Simulation summary

## aqueous cleavage of the Si-O bond of Si(OSi(OH)3)2F-OSi(OH)3 (a cluster model of SiO2) by acid hydrolysis with H3O⁺, 3 further explicit waters, etchant at 1 mol/L, associative path
LC-ωPBE-D3(BJ)/SMD//B3LYP-D4 results
remark: this method missed its lab check; probably too high, as the hydronium must stay beside the bond
Gibbs energy of the reactant complex relative to the separated reactants (25 °C): 26.2 kJ/mol
Gibbs energy of the first transition state relative to the separated reactants (Si-O forms, 25 °C): 83.7 kJ/mol
Gibbs energy of the first intermediate relative to the separated reactants (adduct, 25 °C): 77.6 kJ/mol
Gibbs energy of the second intermediate relative to the separated reactants (adduct, 25 °C): 92.1 kJ/mol
Gibbs energy of the product complex relative to the separated reactants (25 °C): 53.8 kJ/mol

## the aqueous cleavage of the Ta-O bond of TaO(OH)2-OTaO(OH)2 (a cluster model of Ta2O5) by HCl, 3 further explicit waters, etchant at 1 mol/L, its parts already together, a path on which the metal first binds the new group
PBE0-D3(BJ)/SMD//B3LYP-D4 results
remark: this method missed its lab check; includes the metal's uptake of water; the metal may hold too few waters; forms with a further bridge, which can be much lower, were left out
Gibbs energy of the reactant complex relative to the separated reactants (25 °C): -70.2 kJ/mol
Gibbs energy of the first transition state relative to the separated reactants (Ta-Cl forms, 25 °C): -31.0 kJ/mol
Gibbs energy of the intermediate relative to the separated reactants (with the bond whole and a new group other than water on the metal, 25 °C): -59.9 kJ/mol
Gibbs energy of the product complex relative to the separated reactants (25 °C): -48.4 kJ/mol